Computed values

Q: What does r²SCAN give for ScAgGe$_{2}$ (P4/mmm)?
A: The absorption cross section per particle volume (C$_{abs}$/V) for a small sphere immersed in water, 400 to 700 nm is 14 μm²/μm³ and the absorption cross section per particle volume (C$_{abs}$/V) for a small sphere immersed in water, 700 to 1350 nm is 4.3 μm²/μm³.

Task: estimate the r²SCAN result for Ni4Zn3 (R-3).
Answer: absorption cross section per particle volume (C$_{abs}$/V) for a small sphere immersed in water, 400 to 700 nm 24 μm²/μm³ and absorption cross section per particle volume (C$_{abs}$/V) for a small sphere immersed in water, 700 to 1350 nm 4.9 μm²/μm³

Q: What does r²SCAN give for Sc$_{2}$MgZn$_{2}$ (P4/mbm)?
A: The absorption cross section per particle volume (C$_{abs}$/V) for a small sphere immersed in water, 400 to 700 nm is 28 μm²/μm³ and the absorption cross section per particle volume (C$_{abs}$/V) for a small sphere immersed in water, 700 to 1350 nm is 6.5 μm²/μm³.

Task: estimate the r²SCAN result for Ba$_{2}$Pd$_{4}$Ga$_{3}$Sn (P$\bar{4}$m2).
Answer: absorption cross section per particle volume (C$_{abs}$/V) for a small sphere immersed in water, 400 to 700 nm 34 μm²/μm³ and absorption cross section per particle volume (C$_{abs}$/V) for a small sphere immersed in water, 700 to 1350 nm 4.3 μm²/μm³

Task: estimate the r²SCAN result for ScPd$_{5}$ (Cmmm).
Answer: absorption cross section per particle volume (C$_{abs}$/V) for a small sphere immersed in water, 400 to 700 nm 13 μm²/μm³ and absorption cross section per particle volume (C$_{abs}$/V) for a small sphere immersed in water, 700 to 1350 nm 4.9 μm²/μm³

Task: estimate the r²SCAN result for Ti4GaAl (C2/m).
Answer: absorption cross section per particle volume (C$_{abs}$/V) for a small sphere immersed in water, 400 to 700 nm 12 μm²/μm³ and absorption cross section per particle volume (C$_{abs}$/V) for a small sphere immersed in water, 700 to 1350 nm 4.6 μm²/μm³

Task: estimate the r²SCAN result for SrPdZn6 (P4/mmm).
Answer: absorption cross section per particle volume (C$_{abs}$/V) for a small sphere immersed in water, 400 to 700 nm 18 μm²/μm³ and absorption cross section per particle volume (C$_{abs}$/V) for a small sphere immersed in water, 700 to 1350 nm 2.7 μm²/μm³

Q: What does r2SCAN+U give for CsNi$_{2}$F$_{6}$ (Fd$\bar{3}$m)?
A: The absorption cross section per particle volume (C$_{abs}$/V) for a small sphere immersed in water, 400 to 700 nm is 5.8 μm²/μm³ and the absorption cross section per particle volume (C$_{abs}$/V) for a small sphere immersed in water, 700 to 1350 nm is 23 μm²/μm³.

Q: What does r²SCAN give for UIrB$_{3}$ (P6$_{3}$/mmc)?
A: The absorption cross section per particle volume (C$_{abs}$/V) for a small sphere immersed in water, 400 to 700 nm is 11 μm²/μm³ and the absorption cross section per particle volume (C$_{abs}$/V) for a small sphere immersed in water, 700 to 1350 nm is 3.9 μm²/μm³.

Q: What does r²SCAN give for SrAu$_{2}$Si$_{2}$ (I4/mmm)?
A: The absorption cross section per particle volume (C$_{abs}$/V) for a small sphere immersed in water, 400 to 700 nm is 22 μm²/μm³ and the absorption cross section per particle volume (C$_{abs}$/V) for a small sphere immersed in water, 700 to 1350 nm is 5.9 μm²/μm³.

Q: What does r²SCAN give for Pd$_{2}$Zn$_{2}$In (P4/mbm)?
A: The absorption cross section per particle volume (C$_{abs}$/V) for a small sphere immersed in water, 400 to 700 nm is 20 μm²/μm³ and the absorption cross section per particle volume (C$_{abs}$/V) for a small sphere immersed in water, 700 to 1350 nm is 5.1 μm²/μm³.

Task: estimate the r²SCAN result for Ca$_{2}$Ga$_{3}$Sn (Cm).
Answer: absorption cross section per particle volume (C$_{abs}$/V) for a small sphere immersed in water, 400 to 700 nm 11 μm²/μm³ and absorption cross section per particle volume (C$_{abs}$/V) for a small sphere immersed in water, 700 to 1350 nm 5.2 μm²/μm³